Within HSE06, TiNiGa in I4mm is found to have a calculated E_gap of 0.0 eV.

LuNbO4 in C2/c (in the BiNbO4 lattice) was studied in PBEsol, where its calculated E_gap equals 3.5 eV.

Cs2PdH6 in Fm-3m was studied in sX-LDA, where its calculated E_gap equals 3.6 eV.

In2AlN3 in P3m1 (uniaxial [0001] strain of -1.5%) was studied in HSE06, where its calculated E_gap equals 1.5 eV.

Lu3TaO7 in C222_1 was studied in DD-PBE0, where its calculated E_gap equals 5.6 eV.

Within HSE06, GeNb3C3Sn in Pmm2 is found to have a calculated E_gap of 0.0 eV.

ZrSn2S4Se2 in Cm (+1.5% biaxial strain in the (010) plane) was studied in HSE06+D3(BJ), where its calculated E_gap equals 1.0 eV.

Cs2La2SSe3 in P3m1 was studied in HSE06, where its calculated E_gap equals 3.0 eV.

Within HSE06, GeAs2Te4 in R-3m (uniaxial ε_[1-100] = -3.6%, ε⊥ = 0) is found to have a calculated E_gap of 0.3 eV.

RuPtO4 in Cmmm (+2.4% (001) biaxial strain, out-of-plane dimension fixed) was studied in AM05, where its calculated E_gap equals 0.0 eV.

Within HSE06, C49 HfSi2 in Cmcm (at 8 GPa) is found to have a calculated E_gap of 0.0 eV. Experiment gives HfSi2 (Cmcm) at ambient pressure a band gap of 0 eV (metallic, no gap).

Within HSE06, Al5As4Sb in I-4 is found to have a calculated E_gap of 2.0 eV.

GaAl2BN4 in I-4 (under 8 GPa pressure) was studied in r²SCAN, where its calculated E_gap equals 3.7 eV.

Within HSE06, B3PAsSb in P3m1 (-1.6% uniaxial strain along [0001]) is found to have a calculated E_gap of 1.2 eV.

Within HSE06, NaCa2AlS4 in I-42m (remark: doubtful: it relaxed to a cell whose proportions differ from the given one's by over 8%) is found to have a calculated E_gap of 4.3 eV.

Within HSE06, K2MgGeS4 in I-42m is found to have a calculated E_gap of 4.1 eV.

CsZn4BiAs2 in P4/mmm (uniaxial [001] strain of +1%) was studied in HSE06 (remark: doubtful), where its calculated E_gap equals 0.2 eV.

LuFCl2 in C2/c (at 4 GPa) was studied in MS0, where its calculated E_gap equals 5.6 eV.

Within HSE06, LaTiBN in P4/nmm (in the LaRuBN lattice) is found to have a calculated E_gap of 0.0 eV.

SrInO6I in P312 (on the lattice of RaInO6I) was studied in B3LYP, where its calculated E_gap equals 3.8 eV.

CuAlSiSe4 in I-4 was studied in HSE12, where its calculated E_gap equals 3.4 eV.

Within LDA (VWN), Cu2InGaS4 in I-4 is found to have a calculated E_gap of 0.3 eV.

Within LDA+SOC, BaSnF6 in R-3m (in the BaIrF6 lattice) is found to have a calculated E_gap of 5.1 eV.

Within HSEsol, W2Ti2S7Se in P3m1 ((0001) biaxial strain, ε = -1.5%) is found to have a calculated E_gap of 0.0 eV.

Within r²SCAN, CdSnSSe in R-3m (in the PbSnSSe lattice) is found to have a calculated E_gap of 0.6 eV.

Within rVV10, TiCoGe in P-62m is found to have a calculated E_gap of 0.0 eV.

Within DD-RSH-CAM, Ag2HgSiS3Te in Cm is found to have a calculated E_gap of 1.3 eV.

Within r²SCAN, AgCuSb in F-43m ((001) biaxial strain, ε = -1.5%) is found to have a calculated E_gap of 0.0 eV.

Within HSE06, SnPAsO6 in P312 (in the SnVAsO6 lattice) (remark: doubtful) is found to have a calculated E_gap of 1.0 eV.

Within v2-sregTM, Mg2SeTe in R3m (-3.6% (0001) biaxial strain, out-of-plane dimension fixed) is found to have a calculated E_gap of 2.2 eV.

Within PBEsol+D3, AlSb in P42/mnm is found to have a calculated E_gap of 0.6 eV. Measurements on AlSb (phase not stated) find a band gap of 1.6 eV (indirect, conduction minimum at X).

Mg2CdZnO4 in I-42m ((001) biaxial strain, ε = +2.4%) was studied in PBE0-1/3, where its calculated E_gap equals 4.5 eV.